Relaxed structures from a DFT study of interstitial H near the interface of Si3N4 on the polar faces of GaN

They can include metastable forms and reference structures, such as a clean host or a free molecule. Learned potentials proposed many of the starting structures, and made any amorphous part.

A periodic cell (Ga75H22N146Si50, net moment 1 μB), relaxed in r2SCAN:
293
Lattice="11.4786 0 0 -0.4415 11.4701 0 -0.2932 -0.2245 23.9293" pbc="T T T"
H 7.278 10.228 0.003
N 10.186 1.202 0.388
N 0.035 6.634 0.53
N 9.193 4.422 0.66
N 1.694 0.418 0.816
N 3.808 2.712 0.824
N 0.749 3.562 0.82
N 6.125 4.986 0.75
N 3.052 5.773 0.849
N 2.158 8.85 0.819
N 10.535 9.629 0.776
N 4.283 11.075 0.762
N 8.301 7.344 0.916
N 5.259 8.079 0.885
N 7.003 1.975 1.021
N 7.42 10.378 0.991
Ga 8.918 2.529 1.202
Ga 0.42 1.664 1.347
Ga 10.133 7.835 1.348
Ga 9.235 10.962 1.322
Ga 6.479 0.145 1.445
Ga 5.577 3.253 1.422
Ga 10.962 4.896 1.417
Ga 4.737 6.273 1.417
Ga 1.778 7.027 1.364
Ga 0.834 10.175 1.385
Ga 3.362 0.893 1.462
Ga 2.553 4.094 1.463
Ga 7.845 5.554 1.464
Ga 3.897 9.319 1.491
Ga 6.996 8.588 1.566
H 7.163 2.035 2.027
N 8.783 2.5 3.248
N 0.35 1.734 3.322
N 10.96 4.828 3.334
N 1.687 7.085 3.345
N 10.099 7.842 3.307
N 9.212 10.933 3.294
N 6.523 0.193 3.392
N 3.467 0.944 3.403
N 5.642 3.254 3.371
N 2.56 3.999 3.401
N 7.866 5.545 3.377
N 4.807 6.312 3.38
N 3.902 9.36 3.405
N 0.808 10.12 3.355
N 6.994 8.608 3.463
Ga 1.671 0.444 3.995
Ga 10.084 1.232 3.99
Ga 3.881 2.73 4.042
Ga 0.791 3.503 4
Ga 9.204 4.263 3.986
Ga 6.096 5.031 4.032
Ga 3.015 5.803 3.991
Ga -0.059 6.598 4.018
Ga 8.348 7.331 4.023
Ga 2.112 8.857 4.024
Ga 10.525 9.641 3.979
Ga 7.454 10.42 4.017
Ga 6.995 1.987 4.051
Ga 5.221 8.079 4.063
Ga 4.331 11.149 4.066
N 9.208 4.269 5.935
N 3.016 5.8 5.95
N 10.524 9.644 5.937
N 1.682 0.453 5.962
N 10.087 1.221 5.953
N 6.997 1.981 5.973
N 3.895 2.739 5.984
N 0.803 3.505 5.954
N 6.108 5.028 5.967
N -0.071 6.579 5.962
N 8.337 7.339 5.959
N 5.22 8.092 5.993
N 2.124 8.872 5.97
N 7.446 10.411 5.963
N 4.336 11.156 6.003
Ga 6.55 0.192 6.624
Ga 3.438 0.961 6.632
Ga 0.374 1.727 6.63
Ga 8.768 2.491 6.603
Ga 5.657 3.248 6.616
Ga 2.566 4.021 6.609
Ga 10.975 4.785 6.595
Ga 7.88 5.549 6.572
Ga 4.776 6.298 6.607
Ga 1.705 7.082 6.598
Ga 10.098 7.874 6.605
Ga 6.999 8.618 6.583
Ga 3.886 9.365 6.619
Ga 0.803 10.148 6.628
Ga 9.212 10.908 6.615
N 8.755 2.495 8.549
N 10.988 4.789 8.546
N 7.875 5.563 8.507
N 1.713 7.087 8.538
N 6.992 8.624 8.525
N 6.541 0.19 8.576
N 3.441 0.966 8.585
N 0.385 1.725 8.603
N 5.659 3.237 8.559
N 2.572 4.017 8.565
N 4.783 6.288 8.551
N 10.105 7.903 8.553
N 3.887 9.355 8.556
N 0.814 10.149 8.599
N 9.21 10.908 8.574
Ga 9.202 4.3 9.134
Ga -0.058 6.599 9.141
Ga 8.332 7.353 9.125
Ga 5.23 8.082 9.146
Ga 10.084 1.224 9.204
Ga 6.989 1.977 9.197
Ga 3.89 2.749 9.227
Ga 0.827 3.512 9.248
Ga 6.124 5.019 9.165
Ga 3.008 5.799 9.203
Ga 2.129 8.857 9.227
Ga 7.442 10.393 9.195
Ga 4.31 11.138 9.186
Ga 1.702 0.442 9.294
Ga 10.542 9.678 9.288
N 8.344 7.376 11.04
N 10.062 1.241 11.143
N 9.195 4.34 11.057
N 6.14 4.986 11.114
N 3.003 5.8 11.148
N -0.061 6.634 11.061
N 5.244 8.047 11.081
N 4.272 11.092 11.121
N 6.991 1.958 11.164
N 3.893 2.757 11.182
N 0.825 3.526 11.246
N 2.145 8.83 11.183
N 7.43 10.391 11.161
N 1.72 0.431 11.284
N 10.555 9.742 11.322
Ga 6.477 0.15 11.714
Ga 8.772 2.563 11.7
Ga 10.958 4.867 11.654
Ga 7.869 5.623 11.718
Ga 4.794 6.252 11.705
Ga 10.091 7.898 11.732
Ga 6.998 8.586 11.705
Ga 5.668 3.219 11.778
Ga 1.673 7.049 11.817
Ga 3.93 9.28 11.754
Ga 3.494 0.966 11.869
Ga 0.347 1.713 11.861
Ga 2.599 4.053 11.926
Ga 9.128 10.997 11.873
Ga 0.928 10.102 12.01
H 0.193 1.532 13.399
N 6.1 -0.025 13.545
H 3.824 1.139 13.46
N 8.941 2.949 13.553
N 10.791 5.197 13.589
N 8.079 5.774 13.636
N 5.011 6.099 13.601
N 9.998 7.817 13.631
N 6.984 8.279 13.596
N 1.403 7.12 13.743
N 4.061 8.673 13.747
N 2.95 4.27 13.801
N 9.021 -0.008 13.938
N 5.578 3.134 13.864
H -0.015 4.534 14.003
N 1.578 9.809 13.957
H 6.55 3.378 14.09
Si 9.146 4.57 14.082
Si 8.401 7.416 14.146
H 4.265 9.613 14.124
Si 5.497 7.605 14.193
Si -0.218 6.833 14.263
H 0.443 2.661 14.445
Si 4.558 4.644 14.351
Si 2.386 8.328 14.48
H 9.321 10.964 14.482
Si 5.573 1.314 14.551
Si 6.955 11.169 14.616
Si 8.824 1.709 14.709
N 0.551 3.393 15.155
Si 0.902 10.594 15.243
N 7.24 1.367 15.27
Si 2.175 3.898 15.266
N 1.524 0.803 15.493
N 10.676 10.639 15.663
N 3.369 2.732 15.848
N 9.199 4.324 15.751
N 4.649 0.445 15.901
N 10.09 1.831 15.906
N 5.695 7.638 15.906
N 8.47 7.854 15.855
N 6.588 10.165 15.925
N -0.386 6.782 16.014
N 4.713 4.827 16.083
Si 10.61 3.454 16.169
N 2.805 8.032 16.172
Si -0.102 0.802 16.26
Si 3.02 1.169 16.274
H 9.045 5.118 16.358
N 1.955 5.246 16.399
Si 7.039 8.579 16.436
Si 9.808 7.58 16.892
Si 4.378 7.92 16.899
N 1.295 10.03 16.889
Si 5.268 10.855 16.908
H 6.419 2.047 17.048
Si 4.543 3.336 16.973
Si 0.501 5.746 17.149
Si 3.453 5.387 17.196
Si -0.359 10.195 17.283
N 4.251 9.568 17.531
N 11.071 4.205 17.61
Si 2.512 9.162 17.593
N 5.703 2.356 17.713
H 6.805 6.048 17.846
N 2.595 1.346 17.923
N 10.313 8.91 17.929
N -0.139 0.316 17.983
N 9.396 6.435 18.089
N 4.069 6.689 18.099
N 7.089 8.758 18.149
N 6.856 0.113 18.161
N 3.508 3.998 18.196
H 2.042 0.61 18.334
H 8.761 2.135 18.576
N 0.606 6.738 18.588
Si 7.926 5.995 18.797
Si 2.675 2.729 18.924
Si 7.375 10.353 18.865
Si 10.057 3.884 19.042
Si 5.919 1.266 19.134
N 9.631 2.201 19.1
N 8.351 4.425 19.331
N 2.108 8.845 19.327
Si 10.363 0.684 19.387
Si 10.566 6.51 19.371
N 8.982 10.669 19.473
Si 10.113 9.297 19.627
Si 6.503 8.124 19.714
Si 4.276 6.271 19.818
N 4.98 -0.066 19.943
N 1.3 3.03 19.948
Si 1.608 7.264 19.934
N 3.807 2.3 20.122
N 10.922 4.972 20.072
N 5.432 4.891 20.169
N 2.568 5.856 20.269
N 7.499 6.864 20.254
N 9.901 7.776 20.311
N 4.896 7.918 20.269
N 6.637 9.757 20.306
N 6.406 2.456 20.374
Si 7.112 4.033 20.426
N 2.146 0.316 20.499
Si 1.122 4.652 20.601
N -0.028 9.891 20.583
Si 1.714 10.061 20.568
Si 3.777 0.737 20.786
Si 4.896 3.358 20.754
Si 4.778 9.731 20.788
Si 1.131 1.599 21.027
N 10.993 0.945 21.093
H -0.388 10.703 21.099
Si 8.696 7.393 21.467
H 0.167 8.232 21.512
N 0.708 7.368 21.552
N 3.131 9.87 21.662
H 7.554 0.945 21.938
Si 7.25 10.112 21.905
N 8.35 0.314 22.079
N 7.36 4.293 22.169
N 0.77 4.827 22.311
N 8.21 8.775 22.314
N 4.522 3.625 22.416
N 9.545 6.04 22.353
N 5.521 10.148 22.392
N 4.081 0.936 22.468
Si 9.81 1.256 22.451
N 1.667 2.297 22.519
N 10.11 3.035 22.498
H 5.491 6.128 22.551
Si -0.159 6.242 22.641
Si 8.972 4.411 22.811
Si 5.782 4.732 22.927
Si 4.032 10.811 22.938
Si 3.408 2.4 23.029
Si 0.372 3.35 23.028
H 1.92 8.622 23.727
H 10.171 9.394 23.683
H 7.951 7.269 23.836
H 5.004 7.908 23.794

A periodic cell (Ga75H22N146Si50, charge -1), relaxed in r2SCAN:
293
Lattice="11.4786 0 0 -0.4415 11.4701 0 -0.2932 -0.2245 23.9293" pbc="T T T"
H 7.174 10.404 0.035
N 10.327 1.049 0.306
N 0.044 6.62 0.529
N 9.189 4.491 0.626
N 0.78 3.564 0.835
N 6.12 4.987 0.768
N 2.157 8.839 0.844
N 10.54 9.595 0.805
N 4.29 11.062 0.797
N 1.725 0.415 0.883
N 3.814 2.72 0.858
N 3.061 5.77 0.904
N 8.286 7.366 0.938
N 5.258 8.083 0.914
N 7.403 10.43 1.019
N 6.866 1.953 1.058
Ga 0.382 1.654 1.281
Ga 10.13 7.804 1.331
Ga 9.243 10.995 1.263
Ga 10.898 4.811 1.391
Ga 7.865 5.543 1.438
Ga 4.752 6.271 1.429
Ga 1.765 7.012 1.366
Ga 0.83 10.173 1.386
Ga 6.478 0.221 1.534
Ga 3.388 0.898 1.479
Ga 5.612 3.229 1.486
Ga 2.555 4.08 1.482
Ga 3.893 9.321 1.508
Ga 7.002 8.629 1.551
H 8.661 2.48 2.466
N 0.325 1.732 3.314
N 10.937 4.813 3.336
N 10.09 7.831 3.313
N 9.201 10.932 3.286
N 3.464 0.949 3.436
N 5.604 3.278 3.433
N 2.541 3.999 3.43
N 7.852 5.545 3.381
N 4.8 6.319 3.405
N 1.672 7.079 3.362
N 3.883 9.354 3.43
N 0.797 10.113 3.372
N 6.495 0.172 3.469
N 8.73 2.493 3.488
N 6.986 8.617 3.467
Ga 1.654 0.449 3.966
Ga 10.094 1.201 4.009
Ga 6.923 1.98 4.019
Ga 0.768 3.493 3.987
Ga 9.19 4.301 4.014
Ga 6.089 5.043 4.045
Ga 3.006 5.802 3.985
Ga -0.074 6.583 4.007
Ga 8.333 7.332 4.005
Ga 2.094 8.849 4.027
Ga 10.508 9.635 3.959
Ga 7.451 10.421 4.02
Ga 3.856 2.736 4.064
Ga 5.216 8.086 4.064
Ga 4.303 11.138 4.093
N 10.508 9.641 5.934
N 1.665 0.454 5.96
N 10.075 1.215 5.976
N 6.968 1.98 5.981
N 3.874 2.739 6.012
N 0.785 3.503 5.958
N 9.194 4.276 5.963
N 6.098 5.032 5.988
N 3.004 5.801 5.959
N -0.085 6.572 5.965
N 8.324 7.34 5.959
N 5.21 8.094 6.004
N 2.11 8.868 5.98
N 7.438 10.411 5.977
N 4.315 11.151 6.032
Ga 6.536 0.196 6.621
Ga 3.417 0.959 6.636
Ga 0.362 1.726 6.629
Ga 8.74 2.486 6.594
Ga 5.644 3.246 6.618
Ga 2.548 4.022 6.608
Ga 10.963 4.783 6.599
Ga 7.866 5.556 6.58
Ga 4.764 6.299 6.608
Ga 1.691 7.079 6.594
Ga 10.086 7.872 6.595
Ga 6.989 8.62 6.582
Ga 3.872 9.361 6.625
Ga 0.787 10.148 6.614
Ga 9.201 10.903 6.62
N 8.744 2.494 8.55
N 7.865 5.565 8.516
N 1.702 7.085 8.539
N 6.984 8.624 8.529
N 6.531 0.188 8.581
N 3.427 0.963 8.592
N 0.375 1.725 8.606
N 5.648 3.237 8.567
N 2.559 4.018 8.57
N 10.979 4.787 8.553
N 4.773 6.287 8.557
N 10.096 7.902 8.551
N 3.877 9.352 8.564
N 0.801 10.146 8.593
N 9.201 10.905 8.582
Ga 9.191 4.298 9.133
Ga -0.068 6.598 9.139
Ga 8.323 7.354 9.126
Ga 5.221 8.08 9.146
Ga 10.073 1.225 9.201
Ga 6.978 1.976 9.196
Ga 3.878 2.748 9.227
Ga 6.114 5.018 9.168
Ga 2.998 5.799 9.203
Ga 2.117 8.856 9.223
Ga 7.431 10.394 9.197
Ga 4.301 11.138 9.188
Ga 1.689 0.438 9.291
Ga 0.819 3.511 9.251
Ga 10.533 9.676 9.286
N 8.338 7.376 11.04
N 10.053 1.242 11.142
N 9.189 4.341 11.056
N 6.133 4.984 11.118
N 2.997 5.801 11.148
N -0.067 6.634 11.059
N 5.239 8.047 11.081
N 4.267 11.093 11.124
N 6.984 1.96 11.164
N 3.885 2.754 11.181
N 0.82 3.525 11.248
N 2.137 8.831 11.179
N 7.421 10.394 11.165
N 1.705 0.426 11.271
N 10.546 9.742 11.32
Ga 6.467 0.155 11.722
Ga 8.765 2.565 11.701
Ga 10.953 4.867 11.655
Ga 7.863 5.623 11.721
Ga 4.788 6.252 11.708
Ga 10.085 7.897 11.732
Ga 6.992 8.587 11.705
Ga 5.658 3.215 11.779
Ga 1.669 7.051 11.815
Ga 3.923 9.281 11.754
Ga 3.476 0.961 11.876
Ga 0.34 1.709 11.86
Ga 2.597 4.052 11.93
Ga 9.12 10.999 11.875
Ga 0.921 10.101 12.013
H 0.195 1.518 13.396
H 3.733 1.11 13.45
N 6.107 0.003 13.556
N 8.943 2.954 13.55
N 10.794 5.2 13.584
N 8.081 5.776 13.636
N 5.013 6.104 13.6
N 9.998 7.819 13.627
N 6.986 8.282 13.591
N 1.404 7.125 13.735
N 4.06 8.682 13.74
N 2.96 4.275 13.799
N 9.031 -0.008 13.932
N 5.586 3.132 13.866
N 1.571 9.812 13.949
H -0.013 4.536 14.003
H 6.56 3.382 14.078
Si 9.152 4.574 14.085
H 4.263 9.618 14.125
Si 8.402 7.42 14.15
Si 5.497 7.612 14.193
Si -0.215 6.837 14.262
H 0.46 2.662 14.447
Si 4.565 4.648 14.355
Si 2.385 8.334 14.48
H 9.333 10.969 14.484
Si 5.613 1.332 14.591
Si 6.966 11.174 14.623
Si 8.845 1.715 14.709
N 0.563 3.405 15.144
Si 0.904 10.604 15.24
N 7.269 1.374 15.285
Si 2.187 3.905 15.269
N 1.535 0.81 15.491
N 10.68 10.651 15.655
N 3.383 2.738 15.845
N 9.212 4.328 15.75
N 4.668 0.462 15.908
N 10.111 1.841 15.894
N 5.697 7.652 15.899
N 8.474 7.856 15.853
N 6.598 10.175 15.93
N -0.375 6.788 16.004
N 4.727 4.83 16.081
Si 10.627 3.463 16.172
N 2.808 8.041 16.164
Si -0.091 0.807 16.272
Si 3.03 1.177 16.278
H 9.063 5.121 16.362
N 1.969 5.255 16.393
Si 7.043 8.586 16.441
Si 9.819 7.585 16.89
Si 4.379 7.928 16.897
N 1.296 10.03 16.876
Si 5.281 10.865 16.931
Si 4.56 3.34 16.977
H 6.455 2.066 17.091
Si 3.464 5.388 17.199
Si 0.515 5.755 17.151
Si -0.358 10.204 17.283
N 4.249 9.577 17.521
N 11.093 4.213 17.605
Si 2.513 9.175 17.596
N 5.716 2.37 17.728
H 6.845 6.02 17.79
N 2.601 1.35 17.923
N 10.316 8.915 17.917
N -0.128 0.322 17.981
N 9.423 6.43 18.075
N 4.082 6.693 18.089
N 7.078 8.76 18.146
N 6.833 0.115 18.189
N 3.521 3.998 18.193
H 2.034 0.622 18.331
H 8.773 2.155 18.544
N 0.622 6.761 18.574
Si 7.948 5.981 18.764
Si 2.716 2.721 18.942
Si 7.365 10.353 18.891
N 9.646 2.211 19.062
Si 10.08 3.888 19.05
Si 5.883 1.282 19.175
N 8.376 4.427 19.327
N 2.112 8.868 19.324
Si 10.372 0.702 19.409
Si 10.588 6.518 19.372
N 8.981 10.678 19.438
Si 10.103 9.308 19.62
Si 6.502 8.099 19.705
Si 4.283 6.262 19.817
Si 1.62 7.285 19.931
N 4.991 -0.101 19.982
N 1.375 3.049 19.977
N 3.915 2.247 20.067
N 10.968 4.977 20.06
N 5.432 4.883 20.164
N 7.506 6.835 20.21
N 2.582 5.875 20.251
N 9.892 7.784 20.296
N 4.894 7.896 20.267
N 6.641 9.709 20.322
N 6.456 2.468 20.399
Si 7.136 4.064 20.44
N 2.15 0.334 20.514
Si 1.167 4.67 20.614
N -0.043 9.916 20.572
Si 1.701 10.078 20.578
Si 3.787 0.71 20.818
Si 4.934 3.345 20.773
Si 4.771 9.696 20.814
N 10.981 0.983 21.071
Si 1.116 1.613 21.051
H -0.407 10.752 21.065
Si 8.707 7.32 21.456
N 0.717 7.393 21.53
H 0.158 8.244 21.484
H 7.69 0.667 21.643
N 3.115 9.868 21.676
Si 7.247 9.958 21.944
N 8.415 0.07 22.051
N 7.375 4.41 22.158
N 0.874 4.878 22.324
N 9.607 6.033 22.309
N 4.538 3.615 22.423
N 8.143 8.605 22.367
N 5.502 10.056 22.424
N 4.103 0.922 22.493
N 1.71 2.305 22.533
N 10.269 3.113 22.489
Si 9.705 1.323 22.559
H 5.417 6.143 22.574
Si -0.122 6.248 22.639
Si 9.037 4.419 22.831
Si 5.776 4.759 22.941
Si 0.435 3.393 23.032
Si 4.043 10.79 22.974
Si 3.432 2.389 23.065
Ga 7.786 2.099 23.697
H 10.201 9.387 23.713
H 4.999 7.92 23.823
H 1.922 8.618 23.752
H 7.944 7.315 23.853

A periodic cell (Ga75H22N146Si50, charge +1), relaxed in r2SCAN:
293
Lattice="11.4786 0 0 -0.4415 11.4701 0 -0.2932 -0.2245 23.9293" pbc="T T T"
Ga 6.704 0.148 0.318
N 10.195 1.202 0.428
N 0.049 6.615 0.553
N 9.195 4.381 0.695
N 4.308 11.055 0.695
N 1.733 0.405 0.836
N 7.027 1.888 0.81
N 3.853 2.682 0.834
N 0.779 3.552 0.837
N 6.151 4.921 0.784
N 2.204 8.831 0.835
N 10.582 9.615 0.803
N 7.567 10.297 0.835
N 3.081 5.751 0.86
N 5.294 8.045 0.895
N 8.322 7.326 0.951
Ga 8.775 2.46 1.246
Ga 0.451 1.659 1.349
Ga 5.705 3.092 1.411
Ga 10.967 4.858 1.428
Ga 4.774 6.224 1.427
Ga 1.81 7.005 1.371
Ga 10.16 7.819 1.366
Ga 0.886 10.159 1.4
Ga 9.301 10.965 1.367
Ga 3.424 0.871 1.46
Ga 2.605 4.066 1.472
Ga 7.859 5.527 1.483
Ga 3.959 9.322 1.481
Ga 7.011 8.594 1.574
H 6.572 0.263 2.529
N 0.386 1.725 3.328
N 8.823 2.492 3.259
N 10.995 4.818 3.345
N 10.132 7.834 3.322
N 9.26 10.928 3.318
N 3.511 0.927 3.404
N 5.689 3.231 3.363
N 2.601 3.983 3.41
N 7.898 5.532 3.395
N 4.841 6.3 3.39
N 1.721 7.072 3.353
N 3.945 9.353 3.4
N 0.85 10.109 3.367
N 6.588 0.181 3.54
N 7.03 8.605 3.466
Ga 1.711 0.437 3.995
Ga 10.126 1.233 4.006
Ga 7.06 2.018 4.002
Ga 3.931 2.716 4.037
Ga 0.832 3.494 4.003
Ga 9.242 4.256 3.992
Ga 6.124 5.01 4.028
Ga 3.049 5.79 3.994
Ga -0.023 6.587 4.026
Ga 8.38 7.316 4.028
Ga 2.154 8.843 4.025
Ga 10.574 9.627 3.994
Ga 7.526 10.386 4.047
Ga 5.254 8.067 4.067
Ga 4.346 11.13 4.084
N 9.239 4.263 5.938
N 10.556 9.638 5.946
N 1.713 0.448 5.963
N 10.118 1.216 5.962
N 7.036 1.982 5.954
N 3.928 2.731 5.982
N 0.833 3.499 5.955
N 6.135 5.019 5.965
N 3.044 5.794 5.953
N -0.043 6.573 5.968
N 8.365 7.334 5.963
N 5.251 8.086 5.995
N 2.157 8.865 5.971
N 7.485 10.401 5.98
N 4.368 11.148 6.013
Ga 6.586 0.199 6.619
Ga 3.468 0.957 6.636
Ga 0.406 1.723 6.635
Ga 8.792 2.486 6.608
Ga 5.694 3.236 6.611
Ga 2.599 4.013 6.608
Ga 11.004 4.779 6.6
Ga 7.906 5.541 6.571
Ga 4.805 6.288 6.608
Ga 1.735 7.076 6.602
Ga 10.126 7.867 6.612
Ga 7.027 8.61 6.595
Ga 3.918 9.357 6.627
Ga 0.837 10.142 6.631
Ga 9.247 10.904 6.629
N 11.01 4.785 8.548
N 7.898 5.56 8.505
N 1.734 7.084 8.54
N 7.014 8.621 8.531
N 6.567 0.189 8.572
N 3.464 0.962 8.585
N 0.408 1.722 8.604
N 8.779 2.492 8.553
N 5.684 3.232 8.555
N 2.595 4.013 8.563
N 4.806 6.283 8.551
N 10.127 7.9 8.558
N 3.91 9.351 8.56
N 0.837 10.145 8.599
N 9.235 10.905 8.582
Ga 9.223 4.298 9.139
Ga -0.037 6.596 9.147
Ga 8.353 7.348 9.131
Ga 10.107 1.223 9.211
Ga 7.011 1.975 9.202
Ga 3.914 2.747 9.228
Ga 6.146 5.014 9.166
Ga 3.03 5.795 9.205
Ga 5.251 8.076 9.151
Ga 2.151 8.853 9.232
Ga 7.463 10.391 9.199
Ga 4.335 11.136 9.186
Ga 1.725 0.439 9.296
Ga 0.85 3.51 9.251
Ga 10.566 9.674 9.295
N 8.357 7.377 11.044
N 10.078 1.242 11.147
N 9.209 4.34 11.06
N 6.154 4.985 11.114
N 3.016 5.801 11.148
N -0.049 6.634 11.065
N 5.257 8.047 11.083
N 4.289 11.093 11.119
N 7.005 1.959 11.167
N 3.908 2.757 11.181
N 0.838 3.527 11.245
N 2.157 8.83 11.186
N 7.443 10.393 11.164
N 1.733 0.43 11.279
N 10.568 9.742 11.324
Ga 6.489 0.152 11.721
Ga 8.786 2.564 11.706
Ga 10.971 4.867 11.662
Ga 7.882 5.623 11.722
Ga 4.808 6.252 11.707
Ga 10.103 7.897 11.74
Ga 7.009 8.587 11.71
Ga 5.681 3.22 11.783
Ga 1.685 7.048 11.823
Ga 3.943 9.281 11.756
Ga 3.507 0.965 11.868
Ga 0.364 1.713 11.864
Ga 2.612 4.053 11.927
Ga 9.139 10.999 11.877
Ga 0.94 10.103 12.014
H 0.217 1.526 13.401
N 6.101 -0.018 13.549
H 3.811 1.135 13.457
N 8.947 2.953 13.557
N 10.795 5.202 13.594
N 8.082 5.779 13.639
N 5.015 6.105 13.603
N 9.999 7.824 13.639
N 6.986 8.286 13.601
N 1.403 7.127 13.746
N 4.062 8.681 13.748
N 2.947 4.281 13.801
N 9.023 -0.005 13.939
N 5.579 3.14 13.868
H -0.015 4.537 14.012
N 1.572 9.817 13.96
H 6.549 3.387 14.099
Si 9.149 4.575 14.087
H 4.267 9.621 14.125
Si 8.402 7.421 14.153
Si 5.498 7.611 14.197
Si -0.217 6.838 14.271
Si 4.555 4.653 14.353
H 0.44 2.662 14.458
Si 2.386 8.337 14.479
H 9.321 10.969 14.489
Si 5.581 1.323 14.558
Si 6.957 11.172 14.621
Si 8.825 1.715 14.714
N 0.546 3.397 15.163
Si 0.889 10.599 15.246
N 7.243 1.372 15.277
Si 2.168 3.91 15.267
N 1.513 0.807 15.503
N 10.663 10.644 15.674
N 3.364 2.743 15.848
N 9.196 4.329 15.755
N 4.644 0.457 15.903
N 10.084 1.836 15.919
N 5.692 7.647 15.912
N 8.464 7.858 15.864
N 6.586 10.173 15.935
N -0.394 6.786 16.024
N 4.703 4.843 16.085
Si 10.605 3.459 16.179
N 2.804 8.038 16.172
Si -0.111 0.805 16.276
Si 3.012 1.18 16.274
H 9.035 5.121 16.363
N 1.944 5.258 16.402
Si 7.035 8.587 16.444
Si 9.798 7.58 16.901
Si 4.375 7.929 16.904
N 1.28 10.028 16.89
Si 5.257 10.863 16.907
H 6.413 2.067 17.047
Si 4.532 3.353 16.973
Si 3.442 5.405 17.197
Si 0.491 5.749 17.158
Si -0.372 10.195 17.292
N 4.242 9.578 17.536
N 11.062 4.207 17.623
Si 2.502 9.164 17.585
N 5.694 2.375 17.712
N 2.576 1.361 17.922
H 6.79 6.058 17.862
N 10.295 8.914 17.941
N -0.154 0.312 18.003
N 9.383 6.44 18.103
N 4.063 6.702 18.109
N 6.84 0.125 18.168
N 3.494 4.015 18.196
N 7.077 8.769 18.165
H 1.997 0.635 18.317
H 8.773 2.132 18.567
N 0.591 6.739 18.601
Si 7.914 5.997 18.808
Si 2.656 2.748 18.918
Si 7.356 10.366 18.869
Si 5.903 1.288 19.126
N 9.621 2.202 19.126
Si 10.049 3.887 19.056
N 8.342 4.43 19.344
N 2.09 8.846 19.316
Si 10.35 0.683 19.411
Si 10.553 6.511 19.386
N 8.957 10.671 19.499
Si 10.09 9.296 19.634
Si 6.491 8.13 19.725
Si 4.266 6.275 19.827
N 4.952 -0.058 19.932
Si 1.596 7.266 19.94
N 1.292 3.034 19.962
N 3.808 2.317 20.098
N 10.909 4.974 20.091
N 5.427 4.898 20.179
N 2.56 5.862 20.279
N 7.484 6.872 20.269
N 9.885 7.778 20.332
N 4.883 7.94 20.283
N 6.599 9.777 20.321
N 6.401 2.454 20.382
Si 7.112 4.032 20.444
N 2.124 0.319 20.485
Si 1.683 10.063 20.534
Si 1.113 4.656 20.614
N -0.05 9.893 20.584
Si 4.755 9.767 20.748
Si 3.749 0.765 20.753
Si 4.889 3.368 20.761
Si 1.116 1.603 21.041
N 10.979 0.942 21.128
H -0.404 10.706 21.105
Si 8.682 7.383 21.483
H 0.152 8.232 21.524
N 0.696 7.37 21.566
N 3.104 9.836 21.629
H 7.609 0.969 21.772
Si 7.236 10.128 21.902
N 8.334 0.326 22.121
N 7.365 4.282 22.183
N 0.769 4.83 22.326
N 8.175 8.783 22.321
N 4.023 0.92 22.44
N 4.519 3.607 22.422
N 9.534 6.04 22.384
N 5.512 10.271 22.439
Si 9.809 1.266 22.503
N 1.663 2.296 22.531
N 10.12 3.034 22.525
H 5.493 6.088 22.599
Si -0.163 6.24 22.659
Si 8.969 4.393 22.849
Si 3.886 10.781 22.89
Si 3.407 2.392 23.044
Si 0.381 3.353 23.047
Si 5.792 4.688 22.966
H 1.95 8.595 23.741
H 10.235 9.396 23.711
H 5.043 7.857 23.805
H 7.974 7.201 23.867
H 7.61 9.58 23.91
